tetragonal SnGeSi2O8 (I-4m2) | DFT-PBE | cell volume per atom: 10.5 Å3/atom
Cs2SnSe3 (C2/m) | MACE-MPA-0+D3(BJ) (machine-learned potential) | formation enthalpy: -0.97 eV/atom